First-principles data

According to rev-vdW-DF2, the band of the O-H stretch of hydrogen-bonded OH bonded to Si (the higher in wavenumber of 2 such; one mode per cell) at the reacting site after the step Mg-O-H* + Hf(NMe2)4 → Mg-O-Hf(NMe2)3* + HNMe2 (earlier: MgCp2 binds at O-H and loses Cp as CpH, then H2O replaces the grafted group's Cp with OH, releasing CpH) on alpha-cristobalite SiO2 (101) surface carrying 4.9 × 10¹⁴ single silanols/cm² (1.6 nm² cell) (remark: not checked against measurements; the product may have lower forms) has an IR intensity per cell with the field normal to the surface of 19 km/mol.